Q: What does r2SCAN+rVV10 give for the reaction N-H* + MoCl5 → N-MoCl4* + HCl at a full inhibitor layer of benzenethiol (bound by PhSH + NH2* → C6H5S* + NH3; 3.4 per nm²) on amorphous Si3N4 with 4.3 NH2 and 4.3 NH per 100 Å² of surface (1.16 nm² cell) (remark: one patch of a glass that a learned potential made; the slab has a lower form)?
A: The reacting Mo-N distance at the transition state is 2.13 Å, the reacting N-H distance at the transition state is 1.44 Å, the reacting Mo-Cl distance at the transition state is 3.74 Å and the reacting H-Cl distance at the transition state is 1.47 Å.

Task: estimate the r2SCAN+rVV10 result for the reaction Mo(NMe2)4 → Mo(NMe2)3* + NMe2* (Mo(NMe2)4 = tetrakis(dimethylamido)molybdenum) at a full inhibitor layer of butanethiol (bound by BuSH → C4H9* + S* + ½ H2; 2.7 per nm²), less one molecule per cell, on clean tungsten (110) surface (1.48 nm² cell) (remark: the inhibitors move aside, over an unknown barrier).
Answer: reacting Mo-N distance at the transition state 2.94 Å, reacting Mo-W distance at the transition state 2.65 Å and reacting N-W distance at the transition state 2.13 Å